| formula | space group | system | theory | remark | result |
|---|---|---|---|---|---|
| In3AlN4 | R3m | -3% biaxial strain in the (10-10) plane | SevenNet-0 (machine-learned potential) | - | strain energy 20.49 meV atom⁻¹; mean in-plane stress σ∥ (positive = tensile) -7.567 GPa |
| K3TeF | Pm-3m | +2.4% biaxial strain in the (001) plane | PBE+D3 | doubtful | strain energy 4.704 meV atom⁻¹; mean in-plane stress σ∥ (positive = tensile) 1.024 GPa |
| tetragonal NaSr₂SiI | No. 99 | uniaxially strained by +2% along [001] | r²SCAN | - | strain energy 0.970 meV atom⁻¹; axial stress under uniaxial loading (tensile positive) 0.465 GPa |
| SiO2 | P6222 | -0.5% uniaxial strain along [0001] | PBE | - | strain energy 0.115 meV atom⁻¹; axial stress under uniaxial loading (tensile positive) -0.498 GPa |
| enargite Cu₃AsS₄ | - | -0.8% (001) biaxial strain | PBEsol+D3(BJ) | - | strain energy 1.103 meV atom⁻¹; mean in-plane stress σ∥ (positive = tensile) -1.337 GPa |
| rhombohedral CdInAlO₄ | No. 160 | +4.5% shear deformation between [112̄0] and [0001] | PET-OMat-S+D3(BJ) (machine-learned potential) | - | strain energy 1.865 meV atom⁻¹; shearing stress (τ) 1.021 GPa |
| orthorhombic GeSc₂SeTe₃ | No. 44 | +4.5% (100) biaxial strain, out-of-plane dimension fixed | MACE-MPA-0 (machine-learned potential) | - | strain energy 28.38 meV atom⁻¹; mean in-plane stress σ∥ (positive = tensile) 3.119 GPa |
| cubic AgAl₅Se₈ | No. 216 | -3% (001) biaxial strain | PBE | - | strain energy 2.902 meV atom⁻¹; mean in-plane stress σ∥ (positive = tensile) 1.014 GPa |
| monoclinic Sn₂Ge₅Se₇ | No. 12 | uniaxial [001] strain of -3%, laterally clamped | SevenNet-l3i5 (machine-learned potential) | - | strain energy 5.265 meV atom⁻¹; axial stress under uniaxial loading (tensile positive) -2.321 GPa |
| ordered MoS₁.₅Se₀.₅ | - | 2D sheet, uniaxially strained by -1.5% along a shortest lattice vector | r²SCAN | - | strain energy 2.920 meV atom⁻¹; uniaxial stress (tension positive) -2.009 N/m |
| rutile VO₂ | - | uniaxially strained by -0.5% along [001] | PET-OMat-S (machine-learned potential) | doubtful: it relaxed to a cell whose proportions differ from the given one's by over 8% | strain energy 0.233 meV atom⁻¹; axial stress under uniaxial loading (tensile positive) -1.340 GPa |
| NbW3S2Se6 | Cm | +1.6% biaxial strain in the (001) plane, other dimensions held | GFN1-xTB (tight binding) | - | strain energy 3.897 meV atom⁻¹; mean in-plane stress σ∥ (positive = tensile) 1.954 GPa |
| rhombohedral ordered In₀.₆Ga₀.₄As | No. 160 | +1.6% (112̄0) biaxial strain, out-of-plane dimension fixed | r²SCAN | - | strain energy 5.758 meV atom⁻¹; mean in-plane stress σ∥ (positive = tensile) 2.228 GPa |
| tetragonal Na₂CaOF₂ | No. 123 | +0.5% (001) biaxial strain | PET-OMat-S+D3(BJ) (machine-learned potential) | - | strain energy 0.259 meV atom⁻¹; mean in-plane stress σ∥ (positive = tensile) 0.497 GPa |
| tetragonal TiNb₃Co₄ | No. 123 | -2% (001) biaxial strain | MACE-MPA-0 (machine-learned potential) | doubtful: it relaxed to a cell whose proportions differ from the given one's by over 8% | strain energy 7.945 meV atom⁻¹; mean in-plane stress σ∥ (positive = tensile) -3.817 GPa |
| monoclinic La₃YO₆ | No. 6 | -1% (001) biaxial strain | BLYP | - | strain energy 0.814 meV atom⁻¹; mean in-plane stress σ∥ (positive = tensile) -0.740 GPa |